Relaxed structures from a DFT study of Rh(C2H4) adsorbed on Al/Rh-terminated RhAl(110) precovered with 11.9 Al per nm²

They can include metastable forms and reference structures, such as a clean host or a free molecule. Learned potentials proposed many of the starting structures, and made any amorphous part.

A slab (Al44C2H4Rh33), relaxed in rev-vdW-DF2 with the first 32 atoms held:
83
Lattice="10.3569 0 0 -3.4523 9.7646 0 0 0 25" pbc="T T F"
Rh 0.863 1.221 6
Al 3.452 1.221 6
Rh 6.042 1.221 6
Al 8.631 1.221 6
Al 0 3.662 6
Rh 2.589 3.662 6
Al 5.178 3.662 6
Rh 7.768 3.662 6
Rh -0.863 6.103 6
Al 1.726 6.103 6
Rh 4.315 6.103 6
Al 6.905 6.103 6
Al -1.726 8.544 6
Rh 0.863 8.544 6
Al 3.452 8.544 6
Rh 6.042 8.544 6
Al 0 0 8.114
Rh 2.589 0 8.114
Al 5.178 0 8.114
Rh 7.768 0 8.114
Rh -0.863 2.441 8.114
Al 1.726 2.441 8.114
Rh 4.315 2.441 8.114
Al 6.905 2.441 8.114
Al -1.726 4.882 8.114
Rh 0.863 4.882 8.114
Al 3.452 4.882 8.114
Rh 6.042 4.882 8.114
Rh -2.589 7.324 8.114
Al 0 7.324 8.114
Rh 2.589 7.324 8.114
Al 5.179 7.324 8.114
Rh 0.863 1.221 10.224
Al 3.455 1.229 10.225
Rh 6.042 1.221 10.209
Al 8.628 1.212 10.225
Al 0.007 3.667 10.225
Rh 2.59 3.663 10.205
Al 5.184 3.663 10.223
Rh 7.782 3.651 10.24
Rh -0.863 6.103 10.209
Al 1.726 6.109 10.223
Rh 4.315 6.103 10.224
Al 6.905 6.097 10.223
Al -1.733 8.539 10.225
Al 3.447 8.543 10.223
Rh 6.04 8.543 10.205
Rh 0.848 8.555 10.24
Rh 4.315 2.451 12.315
Rh 0.872 4.885 12.314
Rh 7.758 7.32 12.314
Rh 4.316 9.754 12.315
Rh 2.58 0.006 12.369
Al 5.187 0.004 12.399
Rh -0.854 2.435 12.369
Al 1.729 2.445 12.368
Al 6.896 2.437 12.399
Al -1.725 4.892 12.4
Al 3.455 4.886 12.379
Rh 6.041 4.884 12.355
Al -0.001 7.314 12.4
Rh 2.59 7.322 12.355
Al 5.176 7.32 12.379
Al 6.902 9.761 12.368
Al 3.488 1.172 14.412
Al 8.595 1.27 14.412
Al -0.055 3.68 14.411
Al -1.67 8.526 14.411
Al 5.243 3.715 14.486
Al 6.876 6.03 14.486
Al 1.755 6.176 14.486
Al 3.388 8.491 14.486
Rh 0.863 1.22 14.763
Al 2.601 3.672 14.903
Al 6.03 8.534 14.902
Al 6.042 1.22 15.076
Al -0.863 6.103 15.077
C 1.422 0.796 16.902
C 0.304 1.644 16.902
H 2.41 1.199 17.133
H 9.672 1.241 17.133
H 0.425 2.704 17.133
H -2.152 9.501 17.132

A slab (Al44C2H4Rh33), relaxed in rev-vdW-DF2 with the first 32 atoms held:
83
Lattice="10.3569 0 0 -3.4523 9.7646 0 0 0 25" pbc="T T F"
Rh 0.863 1.221 6
Al 3.452 1.221 6
Rh 6.042 1.221 6
Al 8.631 1.221 6
Al 0 3.662 6
Rh 2.589 3.662 6
Al 5.178 3.662 6
Rh 7.768 3.662 6
Rh -0.863 6.103 6
Al 1.726 6.103 6
Rh 4.315 6.103 6
Al 6.905 6.103 6
Al -1.726 8.544 6
Rh 0.863 8.544 6
Al 3.452 8.544 6
Rh 6.042 8.544 6
Al 0 0 8.114
Rh 2.589 0 8.114
Al 5.178 0 8.114
Rh 7.768 0 8.114
Rh -0.863 2.441 8.114
Al 1.726 2.441 8.114
Rh 4.315 2.441 8.114
Al 6.905 2.441 8.114
Al -1.726 4.882 8.114
Rh 0.863 4.882 8.114
Al 3.452 4.882 8.114
Rh 6.042 4.882 8.114
Rh -2.589 7.324 8.114
Al 0 7.324 8.114
Rh 2.589 7.324 8.114
Al 5.179 7.324 8.114
Rh 0.863 1.22 10.224
Al 3.455 1.229 10.225
Rh 6.041 1.221 10.209
Al 8.628 1.212 10.225
Al 0.007 3.667 10.225
Rh 2.59 3.663 10.205
Al 5.184 3.663 10.223
Rh 7.782 3.651 10.24
Rh -0.863 6.103 10.209
Al 1.726 6.108 10.223
Rh 4.315 6.103 10.224
Al 6.905 6.097 10.222
Al -1.733 8.538 10.225
Al 3.447 8.543 10.222
Rh 6.04 8.542 10.204
Rh 0.848 8.554 10.24
Rh 4.315 2.451 12.315
Rh 0.873 4.885 12.316
Rh 7.759 7.32 12.313
Rh 4.315 9.755 12.313
Rh 2.58 0.005 12.369
Al 5.186 0.004 12.399
Rh -0.855 2.434 12.369
Al 1.728 2.444 12.369
Al 6.896 2.437 12.4
Al -1.725 4.891 12.4
Al 3.455 4.886 12.379
Rh 6.041 4.883 12.355
Al -0.001 7.314 12.399
Rh 2.591 7.323 12.355
Al 5.176 7.32 12.379
Al 6.902 9.76 12.368
Al 3.487 1.172 14.412
Al 8.593 1.266 14.411
Al -0.057 3.677 14.413
Al -1.669 8.523 14.411
Al 5.241 3.715 14.487
Al 6.878 6.028 14.486
Al 1.755 6.18 14.487
Al 3.392 8.494 14.486
Rh 0.862 1.216 14.763
Al 2.598 3.675 14.901
Al 6.034 8.531 14.904
Al 6.039 1.222 15.077
Al -0.86 6.1 15.077
C 1.437 0.812 16.902
C 0.287 1.617 16.902
H 9.672 1.177 17.133
H 2.409 1.254 17.133
H 0.368 2.681 17.133
H -2.096 9.513 17.133

A slab (Al44C2H4Rh33), relaxed in rev-vdW-DF2 with the first 32 atoms held:
83
Lattice="10.3569 0 0 -3.4523 9.7646 0 0 0 25" pbc="T T F"
Rh 0.863 1.221 6
Al 3.452 1.221 6
Rh 6.042 1.221 6
Al 8.631 1.221 6
Al 0 3.662 6
Rh 2.589 3.662 6
Al 5.178 3.662 6
Rh 7.768 3.662 6
Rh -0.863 6.103 6
Al 1.726 6.103 6
Rh 4.315 6.103 6
Al 6.905 6.103 6
Al -1.726 8.544 6
Rh 0.863 8.544 6
Al 3.452 8.544 6
Rh 6.042 8.544 6
Al 0 0 8.114
Rh 2.589 0 8.114
Al 5.178 0 8.114
Rh 7.768 0 8.114
Rh -0.863 2.441 8.114
Al 1.726 2.441 8.114
Rh 4.315 2.441 8.114
Al 6.905 2.441 8.114
Al -1.726 4.882 8.114
Rh 0.863 4.882 8.114
Al 3.452 4.882 8.114
Rh 6.042 4.882 8.114
Rh -2.589 7.324 8.114
Al 0 7.324 8.114
Rh 2.589 7.324 8.114
Al 5.179 7.324 8.114
Rh 0.862 1.22 10.212
Rh 6.028 1.23 10.236
Al 8.619 1.223 10.226
Al -0.001 3.659 10.227
Rh 2.606 3.655 10.231
Rh 7.75 3.67 10.23
Rh -0.849 6.092 10.209
Al 1.721 6.081 10.218
Rh 4.322 6.096 10.213
Al 6.91 6.106 10.21
Rh 0.869 8.537 10.222
Al -1.712 8.557 10.202
Al 3.455 8.556 10.214
Rh 6.033 8.553 10.2
Al 3.456 1.224 10.253
Al 5.17 3.649 10.252
Rh 9.484 2.426 12.326
Rh 0.878 4.855 12.347
Rh -2.562 7.347 12.25
Rh 2.581 7.309 12.294
Al 5.19 7.343 12.333
Rh 4.303 9.757 12.336
Rh 2.573 -0.001 12.355
Al 10.341 0.008 12.381
Al 1.701 2.406 12.362
Al 6.924 2.449 12.422
Rh 4.322 2.452 12.444
Al -1.703 4.879 12.396
Al 3.483 4.907 12.388
Rh 6.076 4.886 12.367
Al 0.004 7.319 12.413
Al 1.691 9.741 12.378
Al 6.984 6.189 14.338
Al 1.74 6.179 14.443
Al 3.279 8.489 14.411
Al 8.624 1.355 14.514
Al -0.128 3.579 14.492
Al 5.33 3.742 14.482
Rh 4.368 6.243 14.543
Al -1.759 8.58 14.479
Al 3.328 1.063 14.554
Al 2.533 3.648 14.759
Al 6.003 1.159 14.861
Al 5.902 8.591 14.91
Al -0.82 6.092 15.064
C 5.563 4.165 16.46
C 4.972 5.553 16.547
H 6.646 4.139 16.676
H 3.996 5.585 17.044
H 5.637 6.293 17.008
H 5.056 3.431 17.106
